r2SCAN run on InSbO₄ (10-1) [P2/c] finished: surface energy = 1.37 J/m²
r²SCAN+rVV10 run on AgCuZnSiTe₄ (103) [I-4] finished: surface energy = 0.54 J/m²
r²SCAN+rVV10 run on Sc₄TiCo₅ (111) [P4/mmm] finished: surface energy = 2.28 J/m²
r2SCAN run on Ta₂Mn₃Ir (10-11) [P6₃/mmc] finished: surface energy = 2.64 J/m²
r2SCAN run on antiperovskite Eu₃PbO (221) finished: surface energy = 0.86 J/m²
r²SCAN+rVV10 run on Hg₇AuIn₃₂Se₂₄ (-121) [P1] (remark: perhaps lowered by a distortion) finished: surface energy = 0.39 J/m²
r2SCAN run on Pd8Sn2As [P4/mmm], (112) surface finished: surface energy = 1.28 J/m²
r²SCAN+rVV10 run on Th2Ge [I4/mcm], (211) surface finished: surface energy = 1.53 J/m²
r2SCAN run on Pd₂Sn (100) [Pnma] finished: surface energy = 1.05 J/m²
r2SCAN run on SrCrO4 [P21/c], (021) surface, no spin finished: surface energy = 0.43 J/m²
r2SCAN run on Mg₄ZnO₅ (31-2) [C2/m] finished: surface energy = 1.03 J/m²
r²SCAN+rVV10 run on Si₂H₂S₃ (212) [P-42₁c] finished: surface energy = 0.16 J/m²
PBEsol run on Au₇Hg (111) [Fm-3m] finished: surface energy = 0.88 J/m²
r2SCAN run on RhSi29N40 [Pm], (001) surface (remark: may be polar) finished: surface energy = 2.45 J/m²
r2SCAN run on Ba₆RhAu₃ (001) [P2₁/c] finished: surface energy = 0.43 J/m²
r2SCAN run on ZrBe8Sn7As12P4 [P1], (12-1) surface finished: surface energy = 0.90 J/m²